First-principles data

With r2SCAN on HSE06 geometries, we obtain for the hydrogen-titanium pair (Hᵢ–Ti(Ga)) in β-Ga₂O₃ [C2/m] (charge +1, spin 1/2, on the Ga site with 6 O at a mean 2.00 Å, about C1 symmetry, nucleus: Ga with 4 O at 1.83 to 1.88 Å, 3.46 Å from the atom with the most spin) a ⁶⁹Ga nuclear quadrupole coupling eQV_zz/h of 17.1 MHz and a local spin population from Voronoi analysis of 0.002 electrons.
Calculations on Cd on Ga's site next to Sc on Ga's site in wurtzite GaN [P63mc] (charge 0, spin 1/2, about Cs symmetry, nucleus: Ga with 4 N at 1.93 to 1.95 Å, 1.95 Å from the atom with the most spin) with hybrid DFT (HSE06) yield a ⁶⁹Ga nuclear quadrupole coupling eQV_zz/h of 14.9 MHz, a quadrupolar asymmetry parameter ηQ of 0.22, a local spin population from Voronoi analysis of -0.006 electrons, an integrated s spin density inside the atomic PAW sphere of -0.005 electrons, an atomic p spin population ρp (PAW sphere) of -0.009 electrons and an atomic d spin population ρd (PAW sphere) of 0.007 electrons.